Calculated properties

[DD-PBE0] interstitial O in amorphous Ga-Zn oxide (Ga:Zn = 5:1), at a site where it rests at charge 0 as a peroxide ion, with O bonded to Ga at 1.98 Å, Zn at 2.02 Å, and O bonded to Ga at 1.89 Å, Zn at 2.06 Å, Fermi level at the conduction band minimum, against ½O2 (remark: a learned potential made the glass; not checked against measurements, and a related check on crystals missed; one site in one model): energy required to form the defect in charge state -2 = -3.38 eV